Simulation summary

Sc2WCoOs4B2 in P4/mbm by PBEsol => fully quasi-harmonic average linear thermal expansivity at 300 K using the PBEsol functional 6.3 ppm/°C, PBEsol share of the thermal expansion from γ > 0 modes offset by γ < 0 modes at 300 K 0.00 %